Calculated properties

LiTaOsGe in F-43m; SCAN; harmonic mean of the directional hole effective masses: 0.459 m_0
MgCd₄S₂Se₃ in R3m, rhombohedral; BLYP; harmonic mean of the directional hole effective masses: 0.270 m_0